Computed values

Formula & Space group & System & Theory & Result \\
\hline
(100)-oriented MgZnF$_{4}$ surface & Cmmm, orthorhombic & 10.1 Å film & SevenNet-l3i5+D3(BJ) (machine-learned potential) & surface energy γ 0.68 J/m2 \\
Al$_{4}$InGaSe$_{6}$ & - & atomically thin sheet & HSE03 & calculated E$_{g}$ 2.61 eV \\
(100)-oriented RuVO$_{4}$ surface & Cmmm, orthorhombic & 13.0 Å film & GGA-PBEsol & density of states within about 0.2 eV of the Fermi energy 0.569 states/eV per atom \\
Cr$_{2}$Se$_{2}$Te & R3m, rhombohedral & atomically thin sheet, 3 layers & TPSS & net magnetization 1.20 Bohr magnetons per atom \\